1. Au2 Cu3 Sn1 in C2, #5: DFT-PBEsol (remark: doubtful: two programs disagree under PBEsol) alloy formation enthalpy from the R32 parent compounds Au5Sn and Cu5Sn -14.00 meV per atom